{"formula": "beta-Ga2O3", "sg": "C2/m", "case": "Fe on Ga's site, charge +1, spin 2, on the Ga site with 6 O at a mean 2.00 Å, about C1 symmetry, nucleus: O with 1 Fe at 1.87 Å and 2 Ga at 1.88 Å, 1.87 Å from the atom with the most spin", "xc": "DFT-HSE06", "remark": "the ground state is unsure", "principal component of A(¹⁷O) with the smallest absolute value [MHz]": -3.26, "¹⁷O principal hyperfine coupling constant (middle by magnitude) [MHz]": -6.51, "principal component of A(¹⁷O) with the largest absolute value [MHz]": -12.7, "core correction A1c to the ¹⁷O Fermi-contact hyperfine coupling [MHz]": 1.49}